Simulation summary

## ordered Hf0.5Zr0.5N (space group P-6m2, no. 187)
PBEsol results
single-crystal elastic constant C33: 557.8 GPa
single-crystal elastic constant C44: 127.7 GPa
Poisson's ratio (Voigt–Reuss–Hill average): 0.249

## Zr2TaSe5Te (space group Cm, no. 8), 2D slab, 1 layer
rVV10 results
remark: doubtful
electron work function: 5.0 eV

## Mg2BiN (11-20) (space group R-3m, no. 166), 4.9 Å film
PBEsol results
electron work function: 3.8 eV

## Ca2RhNi3Sb4 (space group C222), Fe substituting for Ni (4-fold site), 1 in 9
HSE03 results
DOS within ~0.4 eV of E_F: 0.420 states/eV per atom
spin polarization ratio near the Fermi energy: 1.40 %
net spin magnetisation per cell: 3.21 μ_B
maximum spin magnetic moment on a single atom: 3.166 μ_B

## TaNbPt2Si2 (space group Pmn21)
OFR2 results
remark: doubtful: it includes the strain energy of another functional's geometry
heat of formation: -0.8 eV atom⁻¹

## ordered K2Na0.5Li0.5BP2 (space group Cm, no. 8)
r2SCAN results
VRH shear modulus G: 10.82 GPa
Hill Young's modulus E_H: 28.06 GPa
ΔH_mix relative to K2NaBP2 (C2/m) and K2LiBP2 (C2/m): 4.235 meV/atom
Poisson's ratio (Voigt–Reuss–Hill average): 0.297
v_L (polycrystal): 4.585 km/s
transverse wave speed c_T in a polycrystalline solid: 2.465 km/s

## In3Se (space group C2/m, no. 12)
mBEEF results
DOS within ~0.4 eV of E_F: 0.361 states/eV per atom

## ordered ZrSnS3.5Se0.5 (space group Pm, no. 6), 2D slab, 2 layers
HSE06+D3 results
theoretical E_g: 1.0 eV

## RbLiTe (space group P4/nmm, no. 129), V_{Te}^{×} center, 48-atom cell, from the pure elements
r2SCAN results
defect formation energy: 4.6 eV

## VCr3Rh20 (space group Fmm2, no. 42)
HSE06 results
heat of formation: 0.0 eV atom⁻¹

## Ni5Ge (space group Cmme, no. 67)
AM05 results
net spin moment: 0.0 Bohr magnetons per atom

## arsenopyrite-type FeAsSe
HSE06 results
average nearest-neighbor distance around As (CN = 4): 2.413 angstrom

## Cs2NaTiCl6 (1 1 0) (space group Fm-3m, no. 225), 10.9 Å film
PBEsol results
surface energy σ: 0.2 J m-2

## CaCuSn (space group Pnma), As substituting for Sn, 1 in 8
HSE06 results
ΔE_sub: -0.9 eV

## MnCo2Pb (space group Fm-3m)
r2SCAN results
a: 6.082 angstrom
mass density: 11.22 g/cm^3
average nearest-neighbour interatomic distance: 2.634 angstrom
average nearest-neighbor distance around Pb (CN = 8): 2.634 angstrom

## Ga6Al2P4SbAs3 (space group Cm)
PBEsol results
effective mass of electrons: 0.09 m0

## Ag2GeS2Se (1 0 0) (space group Cmc2_1, no. 36), 17.7 Å film
HSE12s results
theoretical lowest direct bandgap: 1.933 eV

## ZrCo2BSi (space group I4mm, no. 107), C_{B} center, 1 in 5
r2SCAN results
a: 3.593 angstrom
lattice parameter c: 8.987 angstrom
avg. dopant–NN distance (5 neighbors): 2.048 angstrom
volumetric strain based on volume per atom: -0.824 %

## FrRbMnF6 (space group F-43m), (110) surface, 9.4 Å film
HSE06 results
maximum spin magnetic moment on a single atom: 2.659 μ_B

## IrRhPd (10-11) (space group P-3m1, no. 164), 9.2 Å film
HSE06 results
DOS within ~0.2 eV of E_F: 0.911 states/eV per atom

## ordered In0.2Ga0.8P0.4As0.6 (1 0 0) (space group I-4m2, no. 119), 6.0 Å film
PBEsol results
EA: 4.9 eV

## W2RuAl5 (space group P4/mmm, no. 123)
PBEsol results
DOS within ~0.4 eV of E_F: 0.588 states/eV per atom

## SrCaPdNiAs4 (space group P1, no. 1)
HSE06 results
DOS within ~0.4 eV of E_F: 0.291 states/eV per atom

## FeCo2Ga (space group Fm-3m, no. 225), Pd_{Co} center, 1 in 16
r2SCAN results
ΔE_sub: -0.3 eV

## AcZnPO (space group P4/nmm, no. 129), S_{P} center, 1 in 8
HSE06 results
theoretical widest gap in the density of states around E_F: 1.282 eV
theoretical ε(lowest unoccupied) − ε(highest occupied): 0.000 eV

## Zn6S2TeSe3 (space group P1)
Stillinger-Weber (force field) results
transverse wave speed c_T in a polycrystalline solid: 2.593 km/s
Debye temperature from elastic constants: 304.5 K

## TaRh2Ga (space group P4/mmm), (110) surface, 8.1 Å film
r2SCAN results
DOS within ~0.2 eV of E_F: 0.700 states/eV per atom

## As5P (space group Aem2), sheet, 2 layers
r²SCAN+D3(BJ) results
remark: doubtful
IP: 4.4 eV

## TeAsCl, S_{Cl} center in a sheet, 1 in 12
r2SCAN results
remark: doubtful: it includes the strain energy of another functional's geometry
ΔE_sub: 1.7 eV

## Ba2AuCu (space group Fm-3m), (110) surface, 11.0 Å film
r2SCAN results
remark: doubtful
DOS within ~0.2 eV of E_F: 1.054 states/eV per atom

## CaMg5Ag2 (0 1 0) (space group Immm, no. 71), 4.3 Å film
r2SCAN results
surface energy σ: 0.8 J m-2

## RuGeSi (0 0 1) (space group P4/nmm, no. 129), 10.7 Å film
PET-OMAD-S (machine-learned potential) results
surface energy σ: 1.1 J m-2